formula & space group & system & method & remark & result & observed \\
\hline
magnesium cadmium zinc oxide Mg$_{4}$CdZnO$_{6}$ & P-3m1 & - & SevenNet-0+D3(BJ) (machine-learned potential) & - & lowest q = 0 optical phonon frequency ν$_{opt}$ (minus sign if imaginary) 72.61 cm^-1 & - \\
As$_{2}$Ga$_{5}$N$_{3}$ & R3m & (10-10) plane strained biaxially by +1% & CHGNet 0.3.0 (machine-learned potential) & - & lowest q = 0 optical phonon frequency ν$_{opt}$ (minus sign if imaginary) 32.00 cm^-1 & - \\
Al$_{3}$N$_{2}$P & P3m1 & - & PET-OMAD-S (machine-learned potential) & - & lowest q = 0 optical phonon frequency ν$_{opt}$ (minus sign if imaginary) 136.8 cm^-1 & - \\
Ca$_{2}$Ag intermetallic & I4/mmm & - & PET-OMAD-S (machine-learned potential) & - & lowest q = 0 optical phonon frequency ν$_{opt}$ (minus sign if imaginary) 108.9 cm^-1 & - \\
Mo$_{8}$Pd intermetallic & I4/mmm & using the Nb$_{8}$Pd cell parameters & PBEsol & - & lowest q = 0 optical phonon frequency ν$_{opt}$ (minus sign if imaginary) 59.90 cm^-1 & - \\
lead(IV) sulfide & P4$_{2}$/mnm & - & PBEsol & - & lowest q = 0 optical phonon frequency ν$_{opt}$ (minus sign if imaginary) -84.02 cm^-1 & - \\
Pb2CdSnSe4 & R3m & +0.8% uniaxial strain along [0001] & PBEsol & - & lowest q = 0 optical phonon frequency ν$_{opt}$ (minus sign if imaginary) 43.77 cm^-1 & - \\
ordered Mg$_{0.25}$Zn$_{0.75}$Se$_{0.5}$Te$_{0.5}$ & Pm & - & HSE06 & - & lowest q = 0 optical phonon frequency ν$_{opt}$ (minus sign if imaginary) 45.82 cm^-1 & - \\
chromium molybdenum osmium silicide CrMo$_{2}$Os$_{6}$Si$_{3}$ & Immm & using the CrMo$_{2}$Fe$_{6}$Si$_{3}$ cell parameters & PBEsol & - & lowest q = 0 optical phonon frequency ν$_{opt}$ (minus sign if imaginary) -26.93 cm^-1 & - \\
nickel aluminum hydride NiAlH$_{6}$ & R-3 & - & PET-OMat-S (machine-learned potential) & - & lowest q = 0 optical phonon frequency ν$_{opt}$ (minus sign if imaginary) 172.7 cm^-1 & - \\
Zr3CuPtNiAl3 & P-6 & - & EAM (force field) & - & lowest q = 0 optical phonon frequency ν$_{opt}$ (minus sign if imaginary) 73.31 cm^-1 & - \\
BaBrH$_{3}$Sr & C2/m & - & r2SCAN & - & lowest q = 0 optical phonon frequency ν$_{opt}$ (minus sign if imaginary) 63.93 cm^-1; one-third of the trace of the high-frequency dielectric tensor 3.936; long-wavelength index of refraction (isotropic average) 1.984 & - \\
WCu$_{4}$ intermetallic & R-3m & - & EAM (force field) & - & lowest q = 0 optical phonon frequency ν$_{opt}$ (minus sign if imaginary) 39.96 cm^-1 & - \\
ScRuNiAl & F-43m & - & GAM & - & lowest q = 0 optical phonon frequency ν$_{opt}$ (minus sign if imaginary) 200.4 cm^-1 & - \\
yttrium nickel gold carbide Y$_{2}$NiAuC & P4/mmm & - & MACE-MPA-0 (machine-learned potential) & - & lowest q = 0 optical phonon frequency ν$_{opt}$ (minus sign if imaginary) 42.42 cm^-1 & - \\
Ca$_{4}$I$_{5}$P & C2/m & - & PBEsol & - & lowest q = 0 optical phonon frequency ν$_{opt}$ (minus sign if imaginary) 38.31 cm^-1; one-third of the trace of the high-frequency dielectric tensor 4.734; long-wavelength index of refraction (isotropic average) 2.176 & - \\
Ti$_{4}$PtLi intermetallic & P4/mmm & - & PBEsol & - & lowest q = 0 optical phonon frequency ν$_{opt}$ (minus sign if imaginary) 115.9 cm^-1 & - \\
Mn2CoZn & P4mm & at 2.5 GPa & HSE06 & - & lowest q = 0 optical phonon frequency ν$_{opt}$ (minus sign if imaginary) 152.3 cm^-1 & - \\
MgTaRu$_{2}$ intermetallic & P4/mmm & - & MACE-MPA-0 (machine-learned potential) & - & lowest q = 0 optical phonon frequency ν$_{opt}$ (minus sign if imaginary) 110.7 cm^-1 & - \\
palladium lead fluoride PdPbF$_{6}$ & R-3 & (0001) plane strained biaxially by -1% & PET-MAD-S 1.6+D3(BJ) (machine-learned potential) & - & lowest q = 0 optical phonon frequency ν$_{opt}$ (minus sign if imaginary) 85.47 cm^-1 & - \\
L12 CdPt$_{3}$ & - & (001) plane strained biaxially by +1.6% & PBEsol & - & lowest q = 0 optical phonon frequency ν$_{opt}$ (minus sign if imaginary) 102.9 cm^-1 & - \\
CGe$_{3}$ & R-3m & using the Si$_{3}$C cell parameters & PBEsol & - & lowest q = 0 optical phonon frequency ν$_{opt}$ (minus sign if imaginary) -47.53 cm^-1 & - \\
V$_{4}$Ni intermetallic & C2/m & using the V$_{4}$Rh cell parameters & r2SCAN & - & lowest q = 0 optical phonon frequency ν$_{opt}$ (minus sign if imaginary) 134.3 cm^-1 & - \\
silver tantalum chloride AgTaCl$_{6}$ & R-3 & - & r2SCAN & - & lowest q = 0 optical phonon frequency ν$_{opt}$ (minus sign if imaginary) 47.58 cm^-1 & - \\
AgK$_{5}$O$_{2}$Po & P4/mmm & - & r2SCAN & - & lowest q = 0 optical phonon frequency ν$_{opt}$ (minus sign if imaginary) 59.09 cm^-1; one-third of the trace of the high-frequency dielectric tensor 3.376; long-wavelength index of refraction (isotropic average) 1.837 & - \\
delafossite copper(I) aluminate & R-3m & - & PBEsol & - & lowest q = 0 optical phonon frequency ν$_{opt}$ (minus sign if imaginary) 152.2 cm^-1; directionally averaged lattice thermal conductivity κ$_{L}$ at 300 K 61.43 W/m-K; lattice thermal conductivity perpendicular to the c axis at 300 K 55.17 W/m-K; κ$_{ph}$ ∥ c at 300 K 73.94 W/m-K; directionally averaged lattice thermal conductivity at 300 K without isotope scattering 62.31 W/m-K & thermal conductivity = 3.5 W/(m K) (delafossite, 298 K), thermal conductivity = 3.5 W/(m K) (delafossite, 298 K, bulk material) \\
rhombohedral K₂TlAsBr₆ & #146 & in the unit cell of K₂TlAsCl₆ & r2SCAN & - & lowest q = 0 optical phonon frequency ν$_{opt}$ (minus sign if imaginary) 36.56 cm^-1; one-third of the trace of the high-frequency dielectric tensor 5.279; long-wavelength index of refraction (isotropic average) 2.298 & - \\
InGaSb2 & R3m & - & r2SCAN & - & lowest q = 0 optical phonon frequency ν$_{opt}$ (minus sign if imaginary) 30.73 cm^-1 & - \\
V5Si & Cmmm & - & PBEsol & - & lowest q = 0 optical phonon frequency ν$_{opt}$ (minus sign if imaginary) 136.5 cm^-1 & - \\
ordered Rb$_{0.5}$K$_{0.5}$ZnSb & P-3m1 & - & PET-OMat-S (machine-learned potential) & - & lowest q = 0 optical phonon frequency ν$_{opt}$ (minus sign if imaginary) 34.44 cm^-1; directionally averaged lattice thermal conductivity κ$_{L}$ at 300 K 1.797 W/m-K; lattice thermal conductivity perpendicular to the c axis at 300 K 2.413 W/m-K; κ$_{ph}$ ∥ c at 300 K 0.566 W/m-K; directionally averaged lattice thermal conductivity at 300 K without isotope scattering 1.825 W/m-K & - \\
Mn$_{2}$PtSn intermetallic & F-43m & - & r2SCAN & not the ground state & lowest q = 0 optical phonon frequency ν$_{opt}$ (minus sign if imaginary) -266.3 cm^-1 & - \\
AsB$_{4}$NP$_{2}$ & Pm & - & PET-MAD-S 1.6 (machine-learned potential) & - & lowest q = 0 optical phonon frequency ν$_{opt}$ (minus sign if imaginary) 170.8 cm^-1 & - \\